First-principles data

ordered Ba0.75Ca0.25Se (Cmmm) | DFT-LDA | average electronic part of the relative permittivity: 5.808 | direction-averaged n(0): 2.410
barium mercury selenide (BaHgSe2) (Amm2) | DFT-LDA | directionally averaged hole effective mass (harmonic mean): 0.754 mₑ
rubidium sodium zinc oxide (RbNaZnO2) (I4mm) | HISS | calculated lowest direct bandgap: 3.802 eV
tantalum copper silicide (TaCuSi2) (P4/nmm) | HSE06 hybrid DFT | elastic constant C33: 266.0 GPa | elastic constant C44: 126.8 GPa | Poisson's ratio (Hill): 0.244 | longitudinal wave speed cL in a polycrystal: 6.048 km/s | speed of sound (shear waves, polycrystal): 3.521 km/s | Debye temperature from elastic constants: 483.4 K
lead tetrachloride (I-42m), at 1.5 GPa | HSE06+D3 | calculated band-gap energy: 3.09 eV
Cd3Al3Bi3SeS2 (Cm) | DFT (PBEsol) (remark: without LO-TO splitting) | top zone-centre optical mode: 388 1/cm
SnGe5 (P3m1) | r2SCAN meta-GGA | enthalpy of formation: 0.04 eV per atom
HgGaAlTe3Se (P1) | DFT (PBEsol) | enthalpy of formation: -0.37 eV per atom
ordered In0.4Ga0.2Al0.4As (R3m) | PET-MAD-S 1.6 (machine-learned potential) | enthalpy of formation: -0.46 eV per atom
Ru2CuAl intermetallic (P4/mmm) | M06-SX | calculated band-gap energy: 0.00 eV
RuSeF (P3m1) | DFT (PBEsol) (remark: doubtful: the run may have ended in a false, metastable or unconverged electronic or spin state) | magnetic moment: 0.00 μB/atom
NbIr7 (Fm-3m) | DFT (PBEsol) | bulk modulus B: 364 GPa